SiBr4 adsorbate on Si(111) with a complete Si–H termination layer, molecularly adsorbed at 0.87 per nm²; r2SCAN+rVV10; total Bader charge summed over the adsorbate atoms, net of nuclear charge 0.00 e; vacuum energy level shift on adsorption -0.04 eV
w-aluminum nitride, Li atom occupying an Al lattice site complexed with a S atom occupying a N lattice site, charge 0, spin 1/2, about Cs symmetry, nucleus: Al with 4 N at 1.89 to 1.90 Å, 1.89 Å from the atom with the most spin; r2SCAN on HSE06 geometries; aluminum-27 nuclear quadrupole coupling eQV_zz/h 3.51 MHz; local spin population from Voronoi analysis -0.006 electrons
a-In–Ga–Zn–O with cation ratio In:Ga:Zn = 1:4:1, O atom (bonded to 1 In and 2 Ga; 2.96 Å from the defect) at an O vacancy holding two H (charge +2; as one H on metal and a hydroxyl; the missing O was bonded to 3 Ga; nearest metals Ga at 1.5 Å, Zn at 2.9 Å, Ga at 3.0 Å, Ga at 3.0 Å and Ga at 3.0 Å); LAK on r2SCAN geometries (remark: such values missed their lab check; a learned potential made the glass; includes a lasting rearrangement of the glass); nuclear quadrupole coupling constant C_Q of ¹⁷O 3.16 MHz
bare Ir(111), band of the symmetric Mo-O stretch of O bonded to Ir and Mo (one mode per cell) at the reacting site before the step MoO2Cl* → MoO2* + Cl* (earlier: MoO2Cl2 dissociates at its bond to Cl), 1.0 nm² cell; r2SCAN+rVV10 (remark: such values missed their lab check in r2SCAN+rVV10); ν̃_harm 811 1/cm